Formula & Space group & Method & Computed energy gap [eV] \\
\hline
cubic Mn4AuS8 & F-43m & DFT (r2SCAN) & 0.00 \\